clean molybdenum (110) surface, reaction MoO2Cl2 → MoOCl2* + O* at a full inhibitor layer of phenol (bound by phenol → C6H5O* + ½ H2; 2.6 per nm²), cell footprint 1.54 nm²
functional: optB88-vdW//r2SCAN+rVV10
remark: not checked against measurements; from a constrained structure, not a true saddle
ETS − E(separated reactants): -0.56 eV
barrier height measured from the adsorbed state: 0.12 eV
increase in TS energy caused by the inhibitor, relative to the uninhibited surface, each at its best site: 4.07 eV

amorphous Si3N4 with 4.3 NH2 and 4.3 NH per nm², reaction [C5H7O2]* + MoO2Br2 → Br* + [C5H7O2]MoO2Br at a full inhibitor layer of acetylacetone (enol) (bound by Hacac + NH2* → C5H7O2* + NH3; 3.4 per nm²), 1.16 nm² cell
functional: r2SCAN+rVV10
remark: not checked against measurements; a higher saddle may lie on the way; its edge-sharing tetrahedra may be unusually reactive; one patch of a glass that a learned potential made; the slab has a lower form
ETS − E(separated reactants): 2.48 eV
barrier height measured from the adsorbed state: 3.48 eV

amorphous HfO2 with 6.7 OH/nm², reaction [C2H5O]* + Ru(tmm)(CO)3 → [C2H5O]Ru(tmm)(CO)2* + CO (Ru(tmm)(CO)3 = tricarbonyl(trimethylenemethane)ruthenium) at a full inhibitor layer of ethanol (bound by EtOH + OH* → C2H5O* + H2O; 5.9 per nm²), less one molecule per cell,, cell footprint 1.19 nm²
functional: ωB97M-V//r2SCAN+rVV10
remark: not checked against measurements; a higher saddle may lie on the way; from a constrained structure, not a true saddle; one patch of a glass that a learned potential made; the constraint may raise the top
ETS − E(separated reactants): 2.43 eV
barrier height measured from the adsorbed state: 3.19 eV

clean tungsten (110) surface, reaction [C2H3O2]* + HfCp(OMe)3 → OMe* + [C2H3O2]Hf(C5H5)(OMe)2* (HfCp(OMe)3 = (cyclopentadienyl)trimethoxohafnium) at a full inhibitor layer of acetic acid (bound by AcOH → C2H3O2* + ½ H2; 7.4 per nm²), less one molecule per cell,, cell footprint 1.48 nm²
functional: rev-vdW-DF2//r2SCAN+rVV10
remark: not checked against measurements; from a constrained structure, not a true saddle
ETS − E(separated reactants): 4.80 eV
barrier height measured from the adsorbed state: 4.99 eV

amorphous SiO2 with 4.1 OH/nm², reaction [CO2]H* + RuO4 → [CO2]ORuO2(OH)* at a full inhibitor layer of HCOOH (bound by HCOOH + OH* → CHO2* + H2O; 4.1 per nm²), less one molecule per cell,, cell footprint 1.45 nm²
functional: r2SCAN+rVV10
remark: not checked against measurements; one patch of a glass that a learned potential made; the reference layer relaxed to a lower form; the slab has a lower form
ETS − E(separated reactants): 0.19 eV
barrier height measured from the adsorbed state: 0.91 eV
reaction energy before product desorption, relative to the separated reactants: -1.84 eV

hydroxylated monoclinic ZrO2 (-111) surface with a bridging OH density of 4.5 nm⁻², reaction Mo(NMe2)4 → Mo(NMe2)3* + NMe2* (with further changes of bonds; Mo(NMe2)4 = tetrakis(dimethylamido)molybdenum), cell footprint 1.33 nm²
functional: rev-vdW-DF2//r2SCAN+rVV10
remark: r2SCAN+rVV10 missed its lab check on barriers; a lower path may exist; its electronic state is in doubt
ETS − E(separated reactants): 0.07 eV

bare Ru(0001), reaction HfCp(NMe2)3 → C11H22HfN3* + H* (by C-H scission; HfCp(NMe2)3 = (cyclopentadienyl)tris(dimethylamido)hafnium) at a full inhibitor layer of 1,3-dimethylimidazol-2-ylidene (bound by IMe → C5H7N2* + ½ H2; 3.8 per nm²), 1.57 nm² cell
functional: r2SCAN+rVV10
remark: not checked against measurements; from a constrained structure, not a true saddle
ETS − E(separated reactants): 2.98 eV
barrier height measured from the adsorbed state: 3.68 eV
increase in TS energy caused by the inhibitor, relative to the uninhibited surface, each at its best site: 6.03 eV

amorphous Al2O3 with 7.2 OH per nm², reaction [C5H7O2]* + Mo(CO)6 → [C5H7O2]Mo(CO)5* + CO at a full inhibitor layer of acetylacetone (enol) (bound by Hacac + OH* → C5H7O2* + H2O; 3.6 per nm²), less one molecule per cell,, 1.11 nm² cell
functional: optB88-vdW//r2SCAN+rVV10
remark: not checked against measurements; one patch of a glass that a learned potential made; the slab has a lower form
ETS − E(separated reactants): 0.62 eV
barrier height measured from the adsorbed state: 1.27 eV
reaction energy before product desorption, relative to the separated reactants: 0.13 eV
ΔEr for non-interacting reactants going to non-interacting products: 0.29 eV

clean copper (111) surface, reaction [C4H9S]* + Hf(OiPr)4 → OiPr* + [C4H9S]Hf(OiPr)3* (Hf(OiPr)4 = tetraisopropoxohafnium) at a full inhibitor layer of butanethiol (bound by BuSH → C4H9S* + ½ H2; 6.1 per nm²), cell footprint 1.48 nm²
functional: optB88-vdW//r2SCAN+rVV10
remark: not checked against measurements; a higher saddle may lie on the way; a surface atom is drawn up, over an unknown barrier; an inhibitor lifts off the surface, over an unknown barrier; an unconfirmed saddle
ETS − E(separated reactants): 1.47 eV
barrier height measured from the adsorbed state: 2.49 eV

amorphous TiO2 with 4.1 OH/nm², reaction MoCl5 → MoCl4* + Cl* at a full inhibitor layer of (dimethylamino)trimethylsilane (bound by SiMe3(NMe2) + H* → SiC3H9* + C2H7N; 3.4 per nm²), cell footprint 1.46 nm²
functional: rev-vdW-DF2//r2SCAN+rVV10
remark: not checked against measurements; from a constrained structure, not a true saddle; one patch of a glass that a learned potential made; the top may be a constrained point on the way into the layer
ETS − E(separated reactants): 0.28 eV
increase in TS energy caused by the inhibitor, relative to the uninhibited surface, each at its best site: 1.38 eV

clean cobalt (0001) surface, reaction [C4H9S]* + Hf(NMe2)4 → NMe2* + [C4H9S]Hf(NMe2)3 (Hf(NMe2)4 = tetrakis(dimethylamido)hafnium) at a full inhibitor layer of butanethiol (bound by BuSH → C4H9S* + ½ H2; 6.1 per nm²), cell footprint 1.47 nm²
functional: optB88-vdW//r2SCAN+rVV10
remark: not checked against measurements; a surface atom is drawn up, over an unknown barrier; an inhibitor lifts off the surface, over an unknown barrier; from a constrained structure, not a true saddle
ETS − E(separated reactants): 3.69 eV
barrier height measured from the adsorbed state: 4.39 eV

a-SiCN:H (39 at.% H, Si36N22C28H54), reaction Si-H + HCl → Si-Cl + H2 of one molecule with one Si-H bond, typical-bond average, N = 3
functional: r2SCAN on r2SCAN+rVV10 geometries
remark: barely checked against measurements; the glass is a bond-switching model; probably about 0.2 eV too low, to judge by coupled cluster on molecules
energy of the activated complex relative to the free gas and the bare glass: 1.32 eV
transition-state energy above the molecule's lowest state beside the bond: 1.52 eV